Computed values

Within r2SCAN, CdZnSi2As4 [I-4] is found to have a formation energy per atom of -0.23 eV atom⁻¹.
CaPdF6 [R-3] was studied in r2SCAN, where its formation energy per atom equals -2.53 eV atom⁻¹.
Within r2SCAN, Ni2AlO4 [Fd-3m] is found to have a formation energy per atom of -1.86 eV atom⁻¹.
Within r2SCAN, a substitutionally disordered alloy of V0.233Ni0.767B [Cmcm] is found to have a formation energy per atom of -0.34 eV atom⁻¹.
Ba3Si6O9N4 [P3] was studied in r2SCAN, where its formation energy per atom equals -2.64 eV atom⁻¹.
Within r2SCAN+U, a substitutionally disordered alloy of Ni0.25Fe0.75MoO4 [P2/c] is found to have a formation energy per atom of -1.82 eV atom⁻¹.
A substitutionally disordered alloy of Y0.5Sc1.5O3 [Ia-3] was studied in r2SCAN, where its formation energy per atom equals -3.84 eV atom⁻¹.
AgHg2AlTe4 [I-42m] was studied in r2SCAN+rVV10, where its formation energy per atom equals -0.28 eV atom⁻¹.
Ba5In4Te4S7 [Imm2] was studied in r2SCAN+rVV10, where its formation energy per atom equals -1.57 eV atom⁻¹.
Within r2SCAN+U, a random alloy of Gd0.75Ca0.25TiO3 [Pnma] is found to have a formation energy per atom of -3.52 eV atom⁻¹.
A substitutionally disordered alloy of CuGaTe0.75Se1.25 [I-42d] was studied in r2SCAN+rVV10, where its formation energy per atom equals -0.45 eV atom⁻¹.
A substitutionally disordered alloy of RuSi0.25Ge0.75 [P2_13] was studied in r2SCAN, where its formation energy per atom equals -0.35 eV atom⁻¹.